Calculated properties

r2SCAN run on La2Pd3Zn2 intermetallic (C2/m) finished: EFG tensor eigenvalue Vzz for La = -5.32 ×10²¹ V/m², EFG asymmetry parameter η at the La site = 1, La quadrupolar coupling constant CQ (absolute value) = 26.5 MHz, position of the highest-frequency peak in the lanthanum NQR spectrum = 5.08 MHz, EFG tensor eigenvalue Vzz for Zn = 6.13 ×10²¹ V/m², EFG asymmetry parameter η at the Zn site = 0.19